According to vdW-DF3-opt2, HfGaSe (P4/nmm) has a formation enthalpy of -0.90 eV atom⁻¹. According to MACE-MPA-0 (machine-learned potential), PtRh (R-3m) has a frequency of the highest optical mode at Γ in the computed cell of 210.1 cm^-1. According to DFT-HSE06, intermetallic IrRhPt10 (I4/mmm, no. 139) (P = 1.5 GPa) has a volume of 14.8 Å³ per atom. According to DFT-HSE06, cerium copper germanide (CeCuGe) (P6_3/mmc, no. 194) (under biaxial strain of -0.8% in the (0001) plane) has a computed bandgap energy of 0.00 eV. According to HSE06+BSE, layered antiperovskite Br3Li7O2 has a binding energy of the lowest Q = 0 exciton of 0.629 eV, an optical gap (lowest bright exciton) of 5.717 eV and a refractive index at λ = 589 nm from the Bethe–Salpeter equation of 1.985. According to DFT-r2SCAN, Mo2NiGa (F-43m) (on the lattice of Fe2NiGa) has a min. optical phonon freq. at Γ (imag. as negative) of 242.5 cm^-1. According to DFT-PBEsol, intermetallic CoGa2 (P4/mmm, no. 123) has a Debye characteristic temperature from elastic data of 418.1 K. At the DFT-r2SCAN level, potassium silver oxide (KAgO2) (C2/c, no. 15) shows a min. optical phonon freq. at Γ (imag. as negative) of 98.55 cm^-1. According to DFT-r2SCAN, ZnSc2O (R3m) (on the lattice of MgSc2O) has an average nearest-neighbor distance of 2.487 angstrom and a Zn-site bond length averaged over the 12 nearest neighbours of 3.192 angstrom. At the AM05 level, CoRh2Pt (I-4m2) shows a net magnetic moment μ of 0.59 μB per atom. According to DFT (LDA), intermetallic Ti4WNi3 (P4/mmm, no. 123) has a volume of 13.3 Å³ per atom. In the lab, unstrained Sb2S3 (orthorhombic, Pnma) shows a band gap of 1.72 eV (298 K, direct). According to PBEsol0, stibnite (antimony trisulfide) (uniaxial strain ε = +2% along [001]) has a computed bandgap energy of 2.62 eV.